First-principles data

Formula	Symmetry	Functional	Result
HfIn₂MgO₆	#146	r2SCAN	unsigned quadrupole coupling constant (QCC) of Hf 734 MHz; highest NQR transition frequency for Hf 157 MHz
CuCs₂P	#63	r2SCAN+rVV10	energy separation ΔE to the next valence band 0.70 eV
VTiTlF₆	#15	HSE06	n-type DOS effective mass 31 m_0; Nc at room temperature 4.4e+21 per cm³; mdh* 31 m_0; valence-band effective DOS at room temperature 4.4e+21 per cm³
Bi₂AuPdBa	#11	r2SCAN+rVV10	Ba-site Vzz 1.93 ×10²¹ V/m²; asymmetry parameter of the electric field gradient at Ba 0.83; unsigned quadrupole coupling constant (QCC) of Ba 11.0 MHz; highest NQR transition frequency for Ba 6.09 MHz; Pd-site Vzz -1.13 ×10²¹ V/m²; asymmetry parameter of the electric field gradient at Pd 0.34
ScPd2Si	Cmcm	r2SCAN	R at λ = 450 nm 48 %; R at λ = 550 nm 51 %; R at λ = 633 nm 48 %; R at λ = 650 nm 49 %
Ga₂MoZr₂	#127	r2SCAN	real part of the relative permittivity at 633 nm 9.4; Im(ε) at 633 nm 18
In₇Pt₂Y	#139	r2SCAN	bulk resistivity times mean free path along the axis where the product is largest 22.9 ×10⁻¹⁶ Ω m²
Sn₄InAg₃Sr₂	#115	r2SCAN	N(EF) with SOC 0.24 per eV per atom
AlVNbTi	#216	r2SCAN	magnetization M 0.25 μB per atom
YSbS	#129	r2SCAN	volume-normalised absorption cross-section of a small spherical particle in water over 400–700 nm 21 μm²/μm³; volume-normalised absorption cross-section of a small spherical particle in water over 700–1350 nm 6.4 μm²/μm³
PaK₂TeO₆	#99	r2SCAN	daylight transmission at 10 nm thickness 90 %; hyperbolic spectral bandwidth Δ(ħω) 0.71 eV; ⟨ε2^inter⟩ (800–2500 nm) 0.00
PtNi	#2	r2SCAN	bulk resistivity times mean free path along the axis where the product is largest 12.4 ×10⁻¹⁶ Ω m²; charge-current spin polarization Pj 44 %
VSnSe₂	#194	r2SCAN	magnetization M 0.00 μB per atom
Pt₈Ni₂Nb	#12	r2SCAN	enthalpy of formation -0.31 eV per atom
C₁₃H₁₄N₃O₄P	#5	r2SCAN+rVV10	hole mass parallel to the c-axis 9.0 m_0
Au₉Ag₂Mg	#123	r2SCAN	nearest-neighbour Au–Au distance 2.88 Å; nearest-neighbour bond length d(Mg–Au) 2.88 Å; nearest-neighbour bond length d(Ag–Au) 2.90 Å
Ra2YbB6O12	R-3	r2SCAN	L* (CIELAB colour) 30; CIELAB a* (+ red, − green) 2; yellowness (b*) -2; CIELAB chroma 3
NbTi₅C₄	#12	r2SCAN	volume magnetization μ0M 0.060 T; P(EF) 23 %
CuBiP₂Se₆	#148	r2SCAN+rVV10	stiffness matrix element C15 -6.1 GPa
C₁₂H₈CdCl₂N₂	#15	r2SCAN+rVV10 shifted to the HSE06 gap	optical absorption edge at 1 μm⁻¹ (direct transitions only) 3.62 eV; calculated optical absorption onset relative to Eg 0.09 eV; optical absorption edge at 10 μm⁻¹ (direct transitions only) 3.82 eV; direct absorption coefficient at 589 nm 0.00 per μm; theoretical maximum power conversion efficiency of a 0.5 μm thick solar cell from direct absorption 0.9 %
Pd₆LaSi₆	#72	r2SCAN	N(EF) 0.25 per eV per atom
zinc nitride fluoride	#33	r2SCAN	number of 3d electrons per zinc atom in filled states 9.9; mean energy of the filled zinc 3d states measured from the valence band edge -5.29 eV; number of 2p electrons per nitrogen atom in filled states 4.9; mean energy of the filled nitrogen 2p states measured from the valence band edge -2.39 eV; number of 2p electrons per fluorine atom in filled states 5.8; mean energy of the filled fluorine 2p states measured from the valence band edge -4.10 eV
ScGaGe2	I4/mmm	r2SCAN	N(EF) 0.32 per eV per atom
Br₃AsF₆	#2	r2SCAN+rVV10	electron effective mass m* 6.20 m_0